double perovskite AlO$_{6}$Sr$_{2}$Ta (space group Fm$\bar{3}$m); DD-RSH-CAM with spin-orbit coupling; calculated excess of the least direct gap over the band gap by DD-RSH-CAM 0.00 eV
BLaN$_{2}$ (space group P$\bar{1}$); DD-RSH-CAM with spin-orbit coupling; calculated excess of the least direct gap over the band gap by DD-RSH-CAM 0.15 eV
Bi$_{5}$Cl$_{4}$I$_{4}$La$_{3}$O$_{8}$ (space group Cmm2); DD-RSH-CAM with spin-orbit coupling; calculated excess of the least direct gap over the band gap by DD-RSH-CAM 0.02 eV
Li2C2 (space group Immm); DD-RSH-CAM; calculated excess of the least direct gap over the band gap by DD-RSH-CAM 0.06 eV
Ga$_{5}$In$_{3}$O$_{20}$Zn$_{8}$ (space group R3m); DD-RSH-CAM with spin-orbit coupling; calculated excess of the least direct gap over the band gap by DD-RSH-CAM 0.02 eV
alpha-LiNOSi; DD-RSH-CAM; calculated excess of the least direct gap over the band gap by DD-RSH-CAM 0.00 eV
C2F4 (space group P21/c); DD-RSH-CAM; calculated excess of the least direct gap over the band gap by DD-RSH-CAM 0.00 eV
trigonal RuMgS2 (space group P-3m1, no. 164); DD-RSH-CAM with spin-orbit coupling; calculated excess of the least direct gap over the band gap by DD-RSH-CAM 0.07 eV